DFT results

In5PtRh4 (space group P4/mmm) by r2SCAN -> closest Rh–In contact distance 2.77 angstrom, closest Pt–In contact distance 2.85 angstrom